Compound & Space group & System & lab value & Theory & Calculated minimum direct band gap [eV] \\
\hline
rock-salt potassium chloride & - & P = 2 GPa & KCl (NaCl structure, Fm-3m) at ambient pressure: band gap 8.5 eV (approximate value) & GLLB-SC & 10.09 \\
pyrochlore silver tantalate & #227 & - & - & r²SCAN+D3(BJ) & 1.954 \\